DFT results

gaseous SnMe3(OSiH3), name: trimethyl(siloxo)tin; ωB97M-V//ωB97X-D3(BJ) (remark: the ion is at best metastable); Sn 5p AO contribution to the excess-electron MO (optimized anion): 38 %; Sn 5s AO contribution to the excess-electron MO (optimized anion): 19 %; C 2p AO contribution to the excess-electron MO (optimized anion): 14 %; O 2p AO contribution to the excess-electron MO (optimized anion): 11 %; H 1s AO contribution to the excess-electron MO (optimized anion): 4 %; excess-electron MO fraction outside the free atoms' occupied AO shells (optimized anion): 5 %
gaseous SnH2(vinyl), name: dihydrido(vinyl)tin; ωB97M-V//ωB97X-D3(BJ); Sn 5p AO contribution to the excess-electron MO (optimized anion): 62 %; Sn 5s AO contribution to the excess-electron MO (optimized anion): 21 %; H 1s AO contribution to the excess-electron MO (optimized anion): 11 %; C 2p AO contribution to the excess-electron MO (optimized anion): 4 %; r_rms (added-electron orbital, anion at its optimized geometry): 1.9 Å